Computed values

compound & symmetry & case & functional & remark & ΔE$_{sub}$ [eV] \\
\hline
rhombohedral Hf$_4$Zr$_2$C$_5$ & R$\bar{3}$m & vanadium at the hafnium position (site 1 of 2), 1 out of 12 & r2SCAN+SOC & doubtful: it includes the strain energy of another functional's geometry & -0.11 \\